Simulation summary

| compound | symmetry | system | theory | remark | hole effective mass (harmonic mean over directions) [m_0] |
|---|---|---|---|---|---|
| cubic K2SeBr6 | Fm-3m | - | DFT (PBE) | doubtful | 1.167 |
| monoclinic InGaAl2P4 | Pm | SL with (m, n) = (1, 1) | DFT-LDA | - | 0.343 |
| tetragonal GaBIn2P4 | P-4m2 | SL with (m, n) = (1, 1) | DFT (PBEsol) | - | 0.153 |
| tetragonal Sr2ZrTiO6 | P4/mmm | SL with (m, n) = (2, 2) | DFT (PBEsol) | doubtful | 1.349 |
| monoclinic Sn4SSeTe2 | Pm | - | GLLB-SC | - | 0.213 |
| tetragonal Rb2SnCdI6 | P4/m | - | AM05 | - | 0.321 |
| tetragonal Zn4SSe2Te | I-42m | - | DFT (PBE) | - | 0.242 |
| perovskite MgAgF3 | - | - | DFT (PBE) | doubtful | 2.574 |
| B2 CsI | - | - | DFT (PBEsol) | - | 0.860 |
| monoclinic ScTlSeS | P2/m | SL with (m, n) = (1, 1) | DFT (PBE) | - | 0.269 |